DFT results

Within r2SCAN, BiC2Th2 in C2/c is found to have a density of 10.19 g/cm³, an energy above competing phases of -67 meV/atom, a cohesive energy of 6.49 eV/atom and a states at Fermi level of 0.20 per eV per atom.
Within PBEsol, Sr2CdAs2 in Cmc21 is found to have a shear modulus of 26 GPa and a Young's modulus of 65 GPa.